DFT results

## Ti6PdHg [Pm-3]
derived from VASP (r2SCAN) and from the RPA on formation and cohesion (on r2SCAN's orbitals) results
excess of the RPA's formation energy over the functional's: 0.028 eV per atom

## Mo2 Ru1 V3 [Cmmm]
derived from our DFT code (r2SCAN) and from the RPA on formation and cohesion (on r2SCAN's orbitals) results
excess of the RPA's formation energy over the functional's: 0.018 eV per atom

## SrS2 [I4/mcm]
derived from our DFT code (r2SCAN) and from the RPA on formation and cohesion (on r2SCAN's orbitals) results
excess of the RPA's formation energy over the functional's: -0.039 eV per atom

## Pd1 Sn1 [Pm-3m]
derived from VASP (r2SCAN) and from the RPA on formation and cohesion (on r2SCAN's orbitals) results
excess of the RPA's formation energy over the functional's: -0.14 eV per atom

## famatinite Cu3SbS4 [I-42m]
derived from VASP (r2SCAN) and from the RPA on formation and cohesion (on r2SCAN's orbitals) results
excess of the RPA's formation energy over the functional's: 0.016 eV per atom

## NbGaGe [Fdd2]
derived from VASP (r2SCAN) and from the RPA on formation and cohesion (on r2SCAN's orbitals) results
excess of the RPA's formation energy over the functional's: -0.028 eV per atom

## Au1 Be2 Zr2 [P4/mbm]
derived from VASP (r2SCAN) and from the RPA on formation and cohesion (on r2SCAN's orbitals) results
excess of the RPA's formation energy over the functional's: 0.02 eV per atom

## Ti3S [Cmcm]
derived from ABINIT (r2SCAN) and from the RPA on formation and cohesion (on r2SCAN's orbitals) results
excess of the RPA's formation energy over the functional's: 0.068 eV per atom

## Mg2 Sc1 Zn1 [F-43m]
derived from VASP (r2SCAN) and from the RPA on formation and cohesion (on r2SCAN's orbitals) results
excess of the RPA's formation energy over the functional's: 0.038 eV per atom

## Co1 Ni1 Si4 [P4/mmm]
derived from our DFT code (r2SCAN) and from the RPA on formation and cohesion (on r2SCAN's orbitals) results
excess of the RPA's formation energy over the functional's: 0.094 eV per atom

## Ag1 As1 Se1 [Pnma]
derived from our DFT code (r2SCAN) and from the RPA on formation and cohesion (on r2SCAN's orbitals) results
excess of the RPA's formation energy over the functional's: 0.039 eV per atom